Computed values

MACE-MPA-0 (machine-learned potential) gives monoclinic ZnSiPAs in Cc, monoclinic a formation energy of -0.27 eV/atom.

r2SCAN+D3(BJ) predicts that triclinic C<sub>10</sub>H<sub>6</sub>Br<sub>2</sub>AgI<sub>4</sub>N<sub>2</sub> in P-1, triclinic (at 3 GPa) has a lattice constant a of 6.453 Å, a lattice constant b of 8.394 Å, a lattice constant c of 8.010 Å, a density of 3.977 g/cm³, a mean distance to the nearest neighbour of 1.471 Å and a shortest distance from Br to its first shell of neighbours of 2.642 Å.

GGA-PBEsol gives tetragonal ZnCd<sub>6</sub>MgS<sub>8</sub> in P-42m, tetragonal (at 4 GPa) a volume of 22.5 Å³/atom.

rSCAN gives InBiSe2 in R3m a hole mass (harmonic mean over directions) of 0.256 m_e.

GGA-PBEsol predicts that orthorhombic CoMo<sub>5</sub>Ti<sub>2</sub> in Pmmm, orthorhombic has a longest distance from Co to its first shell of neighbours of 3.112 Å.

vdW-DF-cx gives Ir2Pd2SbAs in P4mm (remark: doubtful: it includes the strain energy of another functional's geometry) a formation energy of -0.10 eV/atom.

v2-sregTM gives monoclinic Sn<sub>2</sub>CaO<sub>5</sub> in C2/c, monoclinic a hole mass (harmonic mean over directions) of 2.164 m_e.

HISS gives tetragonal Sn<sub>4</sub>PdSc<sub>5</sub> in P4/mmm, tetragonal a theoretical band gap of 0.00 eV.